amorphous InGaZnO4 with a low mass density of 5.53 g cm⁻³, nearest metal to an H on metal at an O vacancy holding one H (charge -1; with two electrons trapped on metals) by HSE06 ΔSCF on r²SCAN geometries (remark: not checked against measurements; a learned potential made the glass; without the cell's charged background, about 0.2 eV higher per unit of positive charge; some sites may ionize in a larger cell; most sites include a lasting rearrangement of the glass; most sites are probably less stable than at charge +1) => Zn 2p core-level shift (CLS) averaged over 5 Zn sites and referenced to the mean Zn binding energy in the defect-free film 0.20 eV, lowest shift in Zn 2p core-electron binding energy (ΔCEBE) among 5 zinc sites, measured from the zinc mean in the defect-free film -0.13 eV, Zn 2p binding energy minus its mean over Zn atoms in the defect-free film, highest of 5 sites where the atom in question is Zn 0.45 eV
diamond cubic Si, substitutional tellurium dopant (Te(Si)), ground-state configuration in each charge state by r2SCAN meta-GGA => relaxation volume at charge +2, Fermi level at the top of the valence band 14.0 Å3, relaxation volume in charge state +2 with the Fermi level at the conduction band minimum 8.3 Å3, slope of defect formation energy vs. (001) biaxial tensile strain, charge state +2, Fermi level at VBM -107 meV/%, strain derivative of the defect formation energy under uniaxial tension along [110], charge state +2, Fermi level at the VBM -50 meV/%
wurtzite BeO [P63mc], As on Be's site by r²SCAN with HSE06 band edges (remark: an unsure finite-size correction; the host's gap may be too narrow) => E(3-/-) - E_VBM 7.32 eV, E_CBM - E(3-/-) 2.25 eV, E(5-/3-) - E_VBM 8.85 eV, E_CBM - E(5-/3-) 0.71 eV
one Al atom on a suspended graphene membrane with two adjacent carbon atoms missing by HSE06+rVV10 on r²SCAN+rVV10 geometries (remark: not checked against measurements; a trap on the path costs more to leave; leaving the opening costs more) => barrier to cross the sheet from its landing position 0.47 eV
ferroelectric LiTaO3 [R3c], interstitial Cl by HSE06 hybrid DFT (remark: a lower state may be missing; a further charge may be stable; this method missed its lab check) => highest stable charge q 5 e, lowest charge state that is stable -1 e
gaseous InF(OH)2, name: fluorodihydroxoindium by binary-encounter-Bethe (BEB) theory on Hartree-Fock orbitals with an ωB97M-V threshold (remark: not checked against measurements) => total electron-impact ionization cross section at 100 eV 7.94 Å², total electron-impact ionization cross section at 200 eV 7.18 Å², total electron-impact ionization cross section at 500 eV 4.72 Å², total electron-impact ionization cross section at 1000 eV 3.01 Å²
amorphous Si3N4 with surface densities of 4.3 NH2 and 4.3 NH per nm², reaction [C3H4F3S]* + MoCl5 → Cl* + [C3H4F3S]MoCl4 at a full inhibitor layer of CF3C2H4SH (bound by CF3C2H4SH + NH2* → C3H4SF3* + NH3; 3.4 per nm²), less one molecule per cell,, A = 1.16 nm², P = 10 Pa by transition-state theory on rev-vdW-DF2//r²SCAN+rVV10 (remark: not checked against measurements; its edge-sharing tetrahedra may be unusually reactive; one patch of a glass that a learned potential made; the reference layer relaxed to a lower form; the slab has a lower form; with estimated vibrations) => log k (base 10, k in s⁻¹) for the surface reaction from the adsorbed state at 400 °C 4.9
the coincidence interface of Ru(0001) with Ta-terminated WC-type TaN(0001), matched at 16:13 surface cells, rotated by 13.9°, TaN strained by 2.2% and 2.2% by DFT (PBEsol) (remark: not checked against measurements; an idealized interface) => work of cleaving inside the Ru, leaving its interfacial layer attached 5.30 J/m²
transition state for NH3 + cyclo[CH2SiH2CH2SiH2] → CH3SiH2CH2SiH2NH2 in the gas phase, singlet path; second reactant: a molecular model of a carbosilane ring of two Si; surface modeled: a low-k organosilicate by ωB97X-D3(BJ) => breaking hydrogen–nitrogen bond distance 1.07 Å, Mayer bond order of the scissile hydrogen–nitrogen bond 0.78, breaking silicon–carbon bond distance 2.56 Å, Mayer bond order of the scissile silicon–carbon bond 0.42, length of the developing hydrogen–carbon bond 1.89 Å, Mayer bond order between the bond-forming H and C atoms 0.25
corundum (Al2O3), substitutional tungsten on the aluminum site (W(Al)), ground-state configuration in each charge state by DD-r²SCAN (remark: not checked against measurements) => V_rel (q = 0) 9.8 Å3
t-phase ZrO2 (P42/nmc) with 9.38% Zn (cation-site basis) and 4.69% compensating O vacancies (O-site basis), unstressed, disorder represented by a single Zr29Zn3O61 quasirandom cell by HSE06 on r²SCAN+rVV10 geometries (remark: the same calculation in r2SCAN+rVV10 missed its lab check; the tetragonal cell is distorted, and is tetragonal only on average) => ΔE relative to the polar Pca2_1 phase -50.1 meV per formula unit
hydrogen-terminated diamond (111) surface with one H on each surface C, band of the symmetric Hf-Cl stretch of Cl bonded to Hf (one mode per cell) at the reacting site after the step C-H* + HfCl4 → C-HfCl3* + HCl, A_cell = 0.9 nm² by DFT (PBEsol) (remark: the product may have lower forms; less sure, as it couples to atoms that were held) => harmonic wavenumber 373 cm⁻¹
C2H2 on B-precovered Ir(111) (23.3 B/nm²), lateral cell area: 1.03 nm² by RPBE//rev-vdW-DF2 (remark: the same calculation in rev-vdW-DF2 missed its lab check on clean surfaces; the surface itself rearranges; the layer rearranges into a higher form than its reference, and a lower one may exist; the search may have missed a lower arrangement of the layer) => binding energy to the surface (negative if bound) -3.29 eV, adsorption energy difference from the bare surface (positive if weaker) -0.98 eV
Al1 Ni4 Zr5 [P4/m], at the r2SCAN equilibrium geometry by DFT (PBEsol) => Sharvin conductance per unit area through the (001) plane 0.484 ×10¹⁵ S/m², Sharvin conductance per unit area through the (100) plane 0.312 ×10¹⁵ S/m², Sharvin conductance per unit area through the (110) plane 0.318 ×10¹⁵ S/m², Sharvin conductance per unit area through the (101) plane 0.468 ×10¹⁵ S/m², Sharvin conductance per unit area through the (111) plane 0.453 ×10¹⁵ S/m²
amorphous SiO2 of low density, one Xe atom, at one cell's bottleneck, in a ring of 10 Si and 10 O atoms, centred 2.88 Å from the nearest atom of the undisturbed glass, closest contact Xe to O 3.08 Å, at the transition state by r²SCAN+rVV10 (remark: the glass is a bond-switching model; the top is approximate, as no saddle converged) => highest harmonic frequency of the guest (host atoms fixed) 100 cm⁻¹, guest harm. vib. freq. (2nd highest, glass fixed) 60 cm⁻¹
beta-Ga2O3 [C2/m], Li on Ga's site, on the Ga site with 4 O neighbours at a mean 1.84 Å, net spin 3 μB at charge +1 and 2 μB at charge 0, in a metastable form at charge 0 by r2SCAN meta-GGA (remark: the spin is unsure; the carrier moves to other atoms on the way, and a lower barrier may exist; from an extrapolated curve; such barriers missed their lab check, and real ones can be far lower) => nonradiative electron capture barrier in the Marcus approximation, charge state +1 before capture 1.57 eV
SiBr2 adsorbed on the (110) facet of Mo3Si with Si as the terminating layer by rev-vdW-DF2 (remark: some starts fell apart, so it may be short-lived) => closest Br(ads)–Mo(surf) contact 2.80 Å, minimum Si-Si bond length between adsorbate and surface 2.36 Å, closest Si(ads)–Mo(surf) contact 2.46 Å, longest intra-adsorbate Br-Si bond length 2.39 Å
single gas-phase pair of neutral Si and Hg atoms, lowest potential curve found, separated-atom asymptote set to zero by scalar-relativistic r²SCAN (remark: not checked against measurements) => pair potential V(r) at r = 1.2 Å 54.28 eV, pair potential V(r) at r = 1.3 Å 35.15 eV, pair potential V(r) at r = 1.4 Å 22.78 eV, pair potential V(r) at r = 1.5 Å 14.63 eV, pair potential V(r) at r = 1.6 Å 9.204 eV, pair potential V(r) at r = 1.8 Å 3.158 eV
La,F-codoped monoclinic Hf0.5Zr0.5O2 (P21/c) with La on 12.5% of cation sites and F on 6.25% of anion sites, unstressed, disorder represented by a single Hf14Zr14La4O60F4 quasirandom cell by r²SCAN+rVV10 => monoclinic angle β 98.6 deg, average volume per cation 36.40 Å3
gaseous Mo(cod)(CO)2, name: dicarbonyl(1,5-cyclooctadiene)molybdenum by B2GP-PLYP-D3(BJ)//ωB97X-D3(BJ) (remark: not checked against measurements) => vertical ionization energy 6.75 eV, adiabatic IE 6.57 eV, EA_v 0.87 eV, adiabatic electron affinity 1.08 eV, negative-ion vertical detachment energy 1.41 eV
two H sitting in one O vacancy of amorphous In-Ga-Zn oxide having In:Ga:Zn = 5:1:6, site-averaged value by HISS + transition-state theory with r²SCAN prefactors (remark: a learned potential made the glass; not checked against measurements) => log10(k/s⁻¹) of the lowest-barrier metal-to-metal H hop at 100 °C, q = 0 3.5, log10(k/s⁻¹) of the lowest-barrier metal-to-metal H hop at 250 °C, q = 0 6.2, log10(k/s⁻¹) of the lowest-barrier metal-to-metal H hop at 400 °C, q = 0 7.7
wurtzite AlN(0001) capacitor with Mo-terminated MoN(0001) electrodes under short-circuit boundary conditions, ferroelectric: 8 cation layers, single domain, electrodes: NiAs-type MoN strained to the ferroelectric, interfaces: abrupt by TASK on r²SCAN+rVV10 geometries (remark: not checked against measurements) => out-of-plane internal field E_int in the film (positive if parallel to the polarization) 3.8 MV/cm
hydroxylated m-HfO2(-111) slab with 2.3 singly coordinated and 2.3 bridge-bonded OH groups per nm² of surface, C atom (bonded to 3 H and S) of intact adsorbed MeSO3H, adsorbate coverage of 0.76 per nm² by PBEsol ΔSCF on r²SCAN+rVV10 geometries (remark: not checked against measurements; at best metastable, as a reacted form is lower) => ΔBE(C 1s) vs. C bonded to 3 H and S in CH3SO3H(g) 0.02 eV
the gas-phase dissociative ionization e⁻ + IrH(PF3)2 → Ir(PF3)2 + H⁺ + 2 e⁻ by PBE0-D3(BJ)//ωB97X-D3(BJ) (remark: not checked against measurements) => 0 K thermochemical threshold energy 16.78 eV